Computed values

gas-phase ion-pair formation e⁻ + SeMe(iPr) → SeMe⁻ + iPr⁺ + e⁻
functional: CCSD(T)//ωB97X-D3(BJ)
remark: not checked against measurements
0 K thermochemical threshold energy: 8.25 eV

dissociative electron capture by gaseous BHI₂ to give BHI⁻ and atomic iodine
functional: CCSD(T)//ωB97X-D3(BJ)
remark: not checked against measurements
0 K thermochemical threshold energy: 2.24 eV

gas-phase dissociative ionization e⁻ + Mo(iPrCp)H → MoH⁺ + iPrCp + 2 e⁻
functional: PBE0-D3(BJ)//ωB97X-D3(BJ)
remark: not checked against measurements; a ground state's spin is unsure
0 K thermochemical threshold energy: 10.65 eV

the gas-phase dissociative electron attachment e⁻ + AlH(NHtBu) → AlH + NHtBu⁻
functional: CCSD(T)//ωB97X-D3(BJ)
remark: not checked against measurements
0 K thermochemical threshold energy: 1.99 eV

gas-phase dissociative ionization e⁻ + Ta(NEt2)2 → Ta(NEt2) + NEt2⁺ (rearranged) + 2 e⁻
functional: B2GP-PLYP-D3(BJ)//ωB97X-D3(BJ)
remark: not checked against measurements; spin-contaminated
0 K thermochemical threshold energy: 9.22 eV

electron-impact fragmentation of IrCl₂(OH) gas into the cation IrCl(OH)⁺ and the atomic anion Cl⁻
functional: r2SCAN-D4//ωB97X-D3(BJ)
remark: not checked against measurements; a ground state's spin is unsure
0 K thermochemical threshold energy: 8.50 eV

gas-phase dissociative ionization e⁻ + InF3(py) → InF3⁺ + pyridine + 2 e⁻, py: pyridine
functional: B2GP-PLYP-D3(BJ)//ωB97X-D3(BJ)
remark: not checked against measurements
0 K thermochemical threshold energy: 14.83 eV

gas-phase dissociative electron attachment e⁻ + HMe-amd → CH3NHCNCH3 + CH3⁻, parent molecule: N,N'-dimethylacetamidine
functional: PBE0-D3(BJ)//ωB97X-D3(BJ)
remark: not checked against measurements
0 K thermochemical threshold energy: 3.77 eV

gas-phase dissociative ionization e⁻ + AlMe2(OMe) → AlMe2 + OCH3⁺ (rearranged) + 2 e⁻
functional: PBE0-D3(BJ)//ωB97X-D3(BJ)
remark: not checked against measurements
0 K thermochemical threshold energy: 12.07 eV

gas-phase ion-pair formation e⁻ + ZnMe2(NCMe) → ZnMe(NCMe)⁺ + CH3⁻ + e⁻, NCMe: acetonitrile
functional: PBE0-D3(BJ)//ωB97X-D3(BJ)
remark: not checked against measurements
0 K thermochemical threshold energy: 7.89 eV

the gas-phase dissociative ionization e⁻ + Si(NMe2)3(OEt) → Si(NMe2)2(OEt)⁺ + NMe2 + 2 e⁻
functional: r2SCAN-D4//ωB97X-D3(BJ)
remark: not checked against measurements
0 K thermochemical threshold energy: 9.23 eV

the gas-phase dissociative electron attachment e⁻ + GeH2MeCl → GeH2Cl + CH3⁻
functional: B2GP-PLYP-D3(BJ)//ωB97X-D3(BJ)
remark: not checked against measurements
0 K thermochemical threshold energy: 3.40 eV

gas-phase ion-pair formation e⁻ + Ge(CH2Ph)Cl3 → GeCl3⁻ + CH2Ph⁺ + e⁻
functional: r2SCAN-D4//ωB97X-D3(BJ)
remark: not checked against measurements
0 K thermochemical threshold energy: 6.16 eV

Br⁻ production by DEA to gas-phase AsHBr₂ with AsHBr as the neutral fragment
functional: CCSD(T)//ωB97X-D3(BJ)
remark: not checked against measurements
0 K thermochemical threshold energy: -0.74 eV

gas-phase dissociative ionization e⁻ + IrCp(CO)(PF3) → IrCp(CO) + PF3⁺ + 2 e⁻
functional: r2SCAN-D4//ωB97X-D3(BJ)
remark: not checked against measurements; a ground state's spin is unsure
0 K thermochemical threshold energy: 14.02 eV

dissociative (e,2e) reaction of gas-phase C₂HCl₃ leading to neutral CCl₂CH and the Cl⁺ ion, parent molecule: trichloroethylene
functional: CCSD(T)//ωB97X-D3(BJ)
0 K thermochemical threshold energy: 16.90 eV

Cl⁻ production by DEA to gas-phase TeCl(SH) with Te(SH) as the neutral fragment
functional: PBE0-D3(BJ)//ωB97X-D3(BJ)
remark: not checked against measurements
0 K thermochemical threshold energy: -0.91 eV

the gas-phase ion-pair formation e⁻ + StBu → tBu⁺ + S⁻ + e⁻, parent molecule: tert-butanethiyl radical
functional: PBE0-D3(BJ)//ωB97X-D3(BJ)
remark: not checked against measurements
0 K thermochemical threshold energy: 7.57 eV

gas-phase dissociative ionization e⁻ + BH2(vinyl) → BH(vinyl) + H⁺ + 2 e⁻
functional: B2GP-PLYP-D3(BJ)//ωB97X-D3(BJ)
remark: not checked against measurements
0 K thermochemical threshold energy: 17.94 eV

the gas-phase dissociative electron attachment e⁻ + IrCp(CO)(N2) → Ir(CO)(N2)⁻ + Cp
functional: B2GP-PLYP-D3(BJ)//ωB97X-D3(BJ)
remark: not checked against measurements
0 K thermochemical threshold energy: 1.83 eV

gas-phase dissociative ionization e⁻ + MoMe(CO)3 → Mo(CO)3 + CH3⁺ + 2 e⁻
functional: PBE0-D3(BJ)//ωB97X-D3(BJ)
remark: not checked against measurements
0 K thermochemical threshold energy: 11.66 eV

the gas-phase dissociative electron attachment e⁻ + BHI2 → BHI + I⁻
functional: PBE0-D3(BJ)//ωB97X-D3(BJ)
remark: not checked against measurements
0 K thermochemical threshold energy: 0.57 eV

gas-phase dissociative electron attachment e⁻ + Ga(OMe) → Ga + OCH3⁻
functional: PBE0-D3(BJ)//ωB97X-D3(BJ)
remark: not checked against measurements
0 K thermochemical threshold energy: 2.52 eV

electron-impact fragmentation of FeH(CO)₄ gas into the cation Fe(CO)₄⁺ and the atomic anion H⁻
functional: B2GP-PLYP-D3(BJ)//ωB97X-D3(BJ)
remark: not checked against measurements; a ground state's spin is unsure
0 K thermochemical threshold energy: 10.14 eV